Compound & System & Theory & Remark & Result \\
\hline
amorphous HfO2 with 6.7 F per nm² & reaction [C6H6N]H* + Ru(EtCp)2 → [C6H6N]Ru(EtCp)* + EtCpH (Ru(EtCp)2 = bis(ethylcyclopentadienyl)ruthenium) at a full inhibitor layer of aniline (bound by aniline → aniline*; 3.3 per nm²), 1.19 nm² cell, gas at 10 Pa & transition-state theory on rev-vdW-DF2//r2SCAN+rVV10 & not checked against measurements; a higher saddle may lie on the way; a spectator ligand has slipped on or left its metal; one patch of a glass that a learned potential made; the slab has a lower form; with estimated vibrations & common logarithm of the net per-site reaction rate in s⁻¹ at 150 °C, competition from other reactions ignored -43.5; common logarithm of the net per-site reaction rate in s⁻¹ at 250 °C, competition from other reactions ignored -35.4; common logarithm of the net per-site reaction rate in s⁻¹ at 350 °C, competition from other reactions ignored -29.9 \\
clean W(110) & H2 adsorbed on a full inhibitor layer of 1-hexyne (bound by BuCCH → C6H9* + ½ H2; 5.4 per nm²), at a gas pressure of 10 Pa, in a 1.48 nm² simulation cell & transition-state theory on rev-vdW-DF2//r2SCAN+rVV10 & r2SCAN+rVV10 missed its lab check on layers' densities and losses & common logarithm of the fraction of sites occupied by the intact molecule at equilibrium at 250 °C, disregarding reactions -9.4 \\
bare TiN(100) & reaction Ru(EtCp)2 → C14H17Ru* + H* (by C-H scission, on the surface's metal atoms; Ru(EtCp)2 = bis(ethylcyclopentadienyl)ruthenium) at a full inhibitor layer of phenylphosphonic acid (bound by PhPO3H2 → PC6H6O3* + ½ H2; 4.5 per nm²), 1.78 nm² cell, gas at 10 Pa & transition-state theory on optB88-vdW//r2SCAN+rVV10 & not checked against measurements; from a constrained structure, not a true saddle; with estimated vibrations & log10 of the fraction of impinging molecules that react at 250 °C -31.1 \\
α-cristobalite SiO2(101) slab terminated by single silanols at a coverage of 4.9 nm⁻² & reaction O-H* + MoCl5 → O-MoCl4* + HCl, 1.63 nm² supercell & r2SCAN+rVV10 & this method missed its lab check on barriers; a lower path may exist; a proton moves first, over the path's highest saddle & transition-state energy (relative to the separated reactants, after a proton's move) -0.99 eV; transition-state energy of a proton's move on adsorption (relative to the separated reactants) -0.44 eV \\